PBEsol run on MgSn₅ [#189], uniaxially strained by +0.75% along [0001] (remark: doubtful: the k-mesh, or the interpolation on it, may be too coarse) finished: distance from tin to the closest atom in its first coordination shell = 3.211 Å
r2SCAN run on NbO₇Sn₂Ta [#8] finished: distance from tin to the closest atom in its first coordination shell = 2.173 Å